Computed values

monoclinic LiHSe in Cc, monoclinic, +1.6% [001] uniaxial strain, lateral dimensions fixed by HSE06 => lowest optical phonon at the zone centre (negative if imaginary) 78.48 cm⁻¹